formula & symmetry & system & theory & remark & result \\
\hline
rhombohedral AlLaO₃ & - & lanthanum vacancy neighboring a fluorine-on-oxygen substitution, most favourable atomic arrangement for each defect charge & HSE06 & rough, as the host's stress is far from linear; not checked against measurements & Ω_rel for q = -1 with EF at the valence-band maximum -0.3 Å3; Ω_rel for q = -1 with EF at the conduction-band minimum 1.1 Å3 \\
bare RuAl(110) & - & ordered monolayer of the alkyne C10H18 (R-C≡CH → RCC* + ½ H2, R = octyl), 3.99 molecules per nm², 1 per cell & rev-vdW-DF2 & not checked against measurements; r2SCAN+rVV10's magnetism here may be an artefact & reaction energy per molecule relative to the uncoated surface and gas-phase molecules (negative = favorable) -2.87 eV; ΔE_rxn per unit area (vs uncoated surface + gas, negative if exothermic) -11.5 eV/nm²; substrate workfunction (WF) before SAM deposition 4.96 eV \\
amorphous gallium zinc oxide with an atomic Ga:Zn ratio of 1:5 & - & O atom (bonded to 1 Ga and 3 Zn; 2.96 Å from the defect) at an O vacancy with one H 2.1 Å away (charge -1; as H on metal; the missing O was bonded to 1 Ga and 2 Zn; the metals nearest to the vacant site are Ga at 1.4 Å, Zn at 1.7 Å, Zn at 1.7 Å, Zn at 2.9 Å and Ga at 3.2 Å) & r2SCAN & not checked against measurements; a learned potential made the glass; metals trap two of the electrons, and in HSE06 such forms are almost never as stable as charge +1; without the cell's charged background, about 0.2 eV higher per unit of positive charge; with the core hole its sign may differ & O 1s binding energy shift without final-state effects, relative to the O average in the defect-free film 0.20 eV; initial-state O 1s core-level binding energy shift relative to the same atom in the defect-free structure -0.12 eV \\
low quartz (O₂Si) & - & hafnium-on-silicon substitution neighboring an aluminum-on-silicon substitution, charge 0, spin 1/2, about C1 symmetry, nucleus: O with 1 Si at 1.62 Å and 1 Al at 1.73 Å, 2.38 Å from the atom with the most spin & DD-PBE0 on HSE06 geometries & HSE06, which gave the structure, may spread the hole too far & isotropic ¹⁷O HFCC -41.7 MHz; ¹⁷O dipolar hyperfine coupling T (A∥ = a_iso + 2T) -32.4 MHz; ¹⁷O quadrupolar coupling constant CQ 3.00 MHz; net unpaired spin inside the atomic Voronoi polyhedron 0.182 electrons \\
pristine copper (111) substrate & - & Co atom (in C11H10Co2O5; bonded to 5 C, and to Cu of the surface) of the adsorbed product of the step CCTBA → CO* + C11H10Co2O5* (CCTBA dissociates at its Co-C bond), adsorbate coverage of 1.14 per nm² & r2SCAN ΔSCF on r2SCAN+rVV10 geometries & not checked against measurements; the product may have lower forms; less sure for a transition metal in a compound & core-level Co 2p3/2 binding-energy shift (relative to Co bonded to 5 C and Co in gaseous CCTBA, after adding the adsorbate-free surface's work function) -2.50 eV; initial-state part of the Co 2p3/2 shift (relative to Co bonded to 5 C and Co in gaseous CCTBA, after adding the adsorbate-free surface's work function) -0.20 eV; final-state (screening) part of the Co 2p3/2 shift (relative to Co bonded to 5 C and Co in gaseous CCTBA, after adding the adsorbate-free surface's work function) -2.30 eV \\
CoSi₂ & - & (597) slab, CaF2 type, unreconstructed, vicinal of (111), intact Si-Co-Si terrace layer, lowest-energy edge (PBEsol, midpoint μ), min. CN = 5 at Si, ΔN_Si = +1 per period vs. bulk + terraces & PBEsol & not checked against measurements & surface formation energy (chemical potentials midway between the pure elements' limits) 1.95 J m⁻² \\
aqueous HCl etching of the Ge-O bond in a Ge(GeH₃)₃-OGeH₃ cluster modelling native germanium oxide & - & 3 extra waters included explicitly, relative to the preassociated etchant at 1 M, direct path without adduct, other than the lowest found & ωB97M-V/C-PCM//B3LYP-D4 & this method missed its lab check & ΔG‡(25 °C, largest rise from reactants or any earlier minimum) 29.4 kJ mol⁻¹ \\
bare TiN(100) & - & ordered monolayer of the sulfonic acid C18H38O3S (R-SO3H → RSO3* + ½ H2, R = octadecyl), 3.74 molecules per nm², 1 per cell & rev-vdW-DF2 & this kind of calculation missed its lab check & film thickness from the topmost atom of the uncoated substrate to the topmost atom of the monolayer, ignoring hydrogen 17.1 Å \\
Si & Fd3̄m & Si-site Co at a full 60° dislocation, Burgers vector 1/2⟨110⟩, line along ⟨110⟩, glide plane (111), core structure: glide set, with a 5/7 ring and its core atoms paired along the line, one defect per 15.4 Å of line & r2SCAN & - & Co nearest-neighbour distance at the dislocation core (q = 0) 2.20 Å; Löwdin Q(Co), core site, charge state 0 0.53 e; Hirshfeld moment on the Co atom at the dislocation core (q = 0) 1.05 μ_B; distance r from the core center, most stable site, charge state 0 2.5 Å; Voronoi excess volume, before segregation, of its most favourable core site at charge 0 -0.3 % \\
gaseous ZnEt(NH2) & - & name: amido(ethyl)zinc & binary-encounter-Bethe (BEB) theory on G0W0 levels//ωB97X-D3(BJ) & not checked against measurements & total electron-impact ionization cross section Q_ion(10 eV) 0.148 Å²; total electron-impact ionization cross section Q_ion(12 eV) 0.686 Å²; total electron-impact ionization cross section Q_ion(15 eV) 1.90 Å²; total electron-impact ionization cross section Q_ion(20 eV) 4.34 Å²; total electron-impact ionization cross section Q_ion(30 eV) 7.93 Å²; total electron-impact ionization cross section Q_ion(50 eV) 11.0 Å² \\
LuSi & Cmcm & Lu randomly substituted for Si, 12% of Si sites, equivalent to 6.2 per 100 total lattice sites & PBEsol & many defects may have changed form on relaxing; a cell changed shape, which a film might not allow & density ρ 8.90 g/cm3; (V − V_perfect)/V_perfect at equal number of lattice sites (uncertainty ≥ 0.5 pp) 5.4 % \\
GaP (F-43m) with Cd on 1.56% of the Ga sites (3.9×10²⁰ cm⁻³) & - & periodic array of neutral dopants, at the undoped r2SCAN lattice, no spin-orbit coupling & TASK on r2SCAN geometries & not checked against measurements & free-hole count per dopant 1 \\
amorphous indium gallium oxide with an atomic In:Ga ratio of 2:1 & - & In atom (with a share of the trapped electrons; neighbours O at 2.11, 2.14, 2.29, 2.37 and 2.38 Å; nearest metal In at 2.89 Å; 1.94 Å from the defect) at an O vacancy (charge 0; the missing O was bonded to 3 In; nearest metals In at 1.6 Å, In at 1.9 Å, In at 2.3 Å, In at 3.3 Å and In at 3.5 Å) & LAK on r2SCAN geometries & such values missed their lab check, which had only other elements; a learned potential made the glass & C_Q (e²qQ/h) of ¹¹⁵In 288 MHz; electric field gradient asymmetry parameter 0.67 \\
dissociation of SiH₃CH₃* into SiH₂CH₃* and H* on the Si-terminated NbSi₂(101̄2) surface precovered with 13.7 Si atoms/nm² & - & simulation cell of 1.53 nm² in the surface plane & RPBE//rev-vdW-DF2 & the layer has a lower arrangement that the search missed; it binds differently on the clean surface & ΔETS relative to the clean surface (gas-phase reference for both) 1.14 eV \\
a-InGaZnO (In:Ga:Zn = 1:2:1) & - & Ga atom (bonded to 5 O; to 4 O without the defect; 3.47 Å from the defect) at an O vacancy (charge +2; the missing O was bonded to 2 In, 1 Ga and 1 Zn; nearest metals Ga at 2.1 Å, In at 2.3 Å, Zn at 2.6 Å, In at 3.1 Å and Zn at 3.3 Å) & r2SCAN & such values missed their lab check; a learned potential made the glass & quadrupole interaction constant C_Q of the ⁷¹Ga nucleus 14.0 MHz; electric field gradient asymmetry parameter 0.60 \\
N_O point defect close to the interface of amorphous HfO₂ on amorphous InGaZn₄O₇ & - & a-HfO₂ side, 0.7 Å from interface 2, site with 3 Hf nearest neighbors & HSE06 & one site in one model; its depth differs with its charge; this method missed its lab check & isotropic part of the 14N hyperfine tensor at the atom with the largest spin, charge state +3 16.1 MHz \\